Calculated properties

PET-MAD-S 1.6+D3(BJ) (machine-learned potential) run on FrCsPtH2 (space group P4/nmm) finished: energy relative to the P4/mmm ordering = 2.176 meV atom⁻¹
GGA-PBEsol run on Tm₃PbB (space group Pm3̄m, cubic) finished: cell parameter a = 4.946 Å, ρ_calc = 9.950 g/cm³, nearest-neighbor distance averaged over all atoms = 2.678 Å